Crystal & System & Theory & Remark & Reverse H/D kinetic isotope effect at 125 °C & Reverse H/D kinetic isotope effect at 400 °C \\
\hline
V_O near the SiO$_{2}$/Si(001) interface, model 3 & 5.7 Å into the amorphous SiO2 from interface 1, total charge 0, reaction: Si-Si + a free H atom → Si• + H-Si, or a bridge of H & r²SCAN + harmonic transition-state theory & one path at one site in one model; only H's modes are counted; no tunnelling; not checked against measurements & 4.3 & 2.3 \\
Si dangling bond with back-bonds to two Si and one Ge near the interface between SiO$_{2}$ and Si$_{0.75}$Ge$_{0.25}$(110) pseudomorphic to Si & 0.8 Å into the Si0.75Ge0.25 from interface 2, total charge +1, reaction: Si-H → bare Si + H in a nearby bond & r²SCAN + harmonic transition-state theory & one path at one site in one model; the products have a lower arrangement; only H's modes are counted; no tunnelling; the same calculation in HSE06 missed its lab check & 2.0 & 1.6 \\